[DFT (PBEsol)] AlGa2NAs2 (Imm2), +2.25% strain applied along the [100] axis: E(ε) − E(0) = 4.029 meV/atom, uniaxial stress (tension positive) = 3.206 GPa
[DFT (PBEsol)] LaLuO3 (Pnma), (001)-plane biaxial strain: +2%, cell clamped out of plane: E(ε) − E(0) = 11.73 meV/atom, average in-plane stress (σ_xx + σ_yy)/2 (tensile > 0) = 6.253 GPa
[DFT (PBEsol)] Lu2C3N6 (R32), (10-10)-plane biaxial strain: +2.25%, cell clamped out of plane: E(ε) − E(0) = 12.76 meV/atom, average in-plane stress (σ_xx + σ_yy)/2 (tensile > 0) = 5.815 GPa
[r2SCAN meta-GGA] In2GaAlAs3P (Cm), -2% biaxial strain in the (001) plane: E(ε) − E(0) = 7.744 meV/atom, average in-plane stress (σ_xx + σ_yy)/2 (tensile > 0) = -2.549 GPa